HISS gives a Si dangling bond (backed by three O) with added NH2 near the interface of nitrided SiO2 on Si(001) (5.9 Å into the amorphous SiO2 from interface 1) (remark: one site in one model; the site was built around H, so may be tight; a lower structure may be missing; not checked against measurements) a binding energy (positive if bound) relative to a free NH2 radical, charge 0 before and after of 4.29 eV, a NH2 dissociation energy to the free NH2 radical, Fermi level at the valence-band edge of silicon of 3.90 eV, an energy released on binding a free NH2 radical, Fermi level at the middle of the Si band gap of 4.29 eV and a binding energy (positive if bound) relative to a free NH2 radical, Fermi level at the CBM of Si of 4.29 eV.